First-principles data

- LiAgCdSiSe3Te (space group P1): optB86b-vdW hole mass (harmonic mean over directions) 0.854 m_e
- Zn6Te5S (space group Cm): TASK hole mass (harmonic mean over directions) 0.353 m_e
- Mg3Zn2Se5 (space group I-4m2): DFT (r2SCAN) hole mass (harmonic mean over directions) 0.551 m_e
- MgCr2SnO6 (space group R3): DFT (r2SCAN) (remark: doubtful) hole mass (harmonic mean over directions) 3.574 m_e